Formula; Case; Theory; Remark; Result
surface product of (t-BuN)2Mo(NMe2)2 + O-H* → O-Mo(N-t-Bu)2(NMe2)* + NHMe2 on a-HfO2 with 6.7 OH sites per square nanometer; H2 adsorbed, 2.39 nm² of surface per supercell; r2SCAN+rVV10; "one patch of a glass that a learned potential made; the reference surface relaxed to a lower form"; "supercell dipole moment change due to adsorption, positive when the positive end points to the vacuum -0.03 e Å; ZPE correction to the adsorption energy 0.06 eV; harmonic-limit adsorption entropy at 250 °C, 1 bar -71 J/(mol K)"
bare Cu(110) surface; "tetrakis(dimethylamido)hafnium adsorbed on a full inhibitor layer of aniline (bound by aniline → C6H6N* + ½ H2; 3.7 per nm²), 10 Pa gas pressure, 1.08 nm² cell"; transition-state theory on r2SCAN+rVV10; "not checked against measurements; with estimated vibrations"; log10 θ_mol,eq (fractional, non-reactive) at 250 °C -8.5